Calculated properties

| formula | system | functional | remark | result |
|---|---|---|---|---|
| reaction Ru(dmbd)* + O* → Ru* + CH3C(CH2)C(CH2)(CH3)O* on Ru(0001) | dmbd: 2,3-dimethylbutadiene | harmonic transition-state theory on RPBE//rev-vdW-DF2 | the saddle is only one stage's, and another may be higher; DFT didn't follow the whole path | log10 of the forward rate constant in s⁻¹ at 200 °C, per site at unit coverages -22.0; log10 of the forward rate constant in s⁻¹ at 300 °C, per site at unit coverages -16.2; log10 of the forward rate constant in s⁻¹ at 400 °C, per site at unit coverages -12.1; log10 of the reverse rate constant in s⁻¹ at 300 °C, per site at unit coverages 0.8 |
| decomposition of chemisorbed or physisorbed AlClI to surface-bound AlCl and I on Al/Ni-terminated NiAl(110) | - | harmonic transition-state theory on r2SCAN+rVV10//rev-vdW-DF2 | the same calculation in rev-vdW-DF2 missed its lab check on barriers | decadic logarithm of the forward rate coefficient in s⁻¹ at 200 °C 11.0; decadic logarithm of the forward rate coefficient in s⁻¹ at 300 °C 11.3; decadic logarithm of the forward rate coefficient in s⁻¹ at 400 °C 11.6; log10 of the reverse rate constant in s⁻¹ at 300 °C, per site at unit coverages 8.9 |
| reaction Rh(C2H4)2(Cp)* + H* → Rh(C2H4)2* + CpH* on Rh(211) | - | harmonic transition-state theory on RPBE//rev-vdW-DF2 | only an estimate, as no saddle converged | log10 of the forward rate constant in s⁻¹ at 200 °C, per site at unit coverages 5.3; log10 of the forward rate constant in s⁻¹ at 300 °C, per site at unit coverages 6.7; log10 of the forward rate constant in s⁻¹ at 400 °C, per site at unit coverages 7.8 |
| the reaction Mo(CH2CHCH2)Cp(CO)2* → Mo(cyclo[CCHCHCHCH])(CH2CHCH2)(CO)2* + H* on Mo(110) precovered with 11.4 H per nm² | 1.75 nm² cell | harmonic transition-state theory on r2SCAN+rVV10//rev-vdW-DF2 | the same calculation in rev-vdW-DF2 missed its lab check on clean surfaces' barriers; an adsorbed state may be short-lived; may be too fast, as any rise to the separated fragments isn't counted | decadic logarithm of the forward rate coefficient in s⁻¹ at 200 °C -6.5; decadic logarithm of the forward rate coefficient in s⁻¹ at 300 °C -3.1; decadic logarithm of the forward rate coefficient in s⁻¹ at 400 °C -0.8 |
| surface step SiH4* + F* ⟶ SiH3* + HF* on NbSi2(10-12) terminated by Si | - | harmonic transition-state theory on RPBE//rev-vdW-DF2 | - | log10 of the forward rate constant in s⁻¹ at 200 °C, per site at unit coverages -1.4; log10 of the forward rate constant in s⁻¹ at 300 °C, per site at unit coverages 1.2; log10 of the forward rate constant in s⁻¹ at 400 °C, per site at unit coverages 3.1; log10 of the reverse rate constant in s⁻¹ at 300 °C, per site at unit coverages 6.0 |
| Ir(cyclo-CCHCHCHCH)(C2H4)2* → Ir(C2H4)2* + cyclo-CCHCHCHCH* on Ir(111) | - | harmonic transition-state theory on optB88-vdW//rev-vdW-DF2 | the same calculation in rev-vdW-DF2 missed its lab check on barriers; the saddle has no imaginary mode on a rigid slab; the saddle is mainly another motion than the bond's breaking | decadic logarithm of the forward rate coefficient in s⁻¹ at 200 °C 6.3; decadic logarithm of the forward rate coefficient in s⁻¹ at 300 °C 7.6; decadic logarithm of the forward rate coefficient in s⁻¹ at 400 °C 8.5; log10 of the reverse rate constant in s⁻¹ at 300 °C, per site at unit coverages 11.3 |
| step in which adsorbed CH3CH(CH2)NC and adsorbed O react to give adsorbed CH3C(CH2)NC and adsorbed OH on Ni(111) | - | harmonic transition-state theory on RPBE//rev-vdW-DF2 | - | log10 of the forward rate constant in s⁻¹ at 200 °C, per site at unit coverages 3.7; log10 of the forward rate constant in s⁻¹ at 300 °C, per site at unit coverages 5.3; log10 of the forward rate constant in s⁻¹ at 400 °C, per site at unit coverages 6.4; log10 of the reverse rate constant in s⁻¹ at 300 °C, per site at unit coverages 6.7 |
| reaction Ti(N(CH3)2)3(Cp)* + H* → Ti(N(CH3)2)3* + CpH* on Si-terminated C54-TiSi2(111) | - | harmonic transition-state theory on rev-vdW-DF2 | this method missed its lab check on barriers; the saddle is only one stage's, and another may be higher; DFT didn't follow the whole path | log10 of the forward rate constant in s⁻¹ at 200 °C, per site at unit coverages -5.4; log10 of the forward rate constant in s⁻¹ at 300 °C, per site at unit coverages -1.9; log10 of the forward rate constant in s⁻¹ at 400 °C, per site at unit coverages 0.6; log10 of the reverse rate constant in s⁻¹ at 300 °C, per site at unit coverages -1.1 |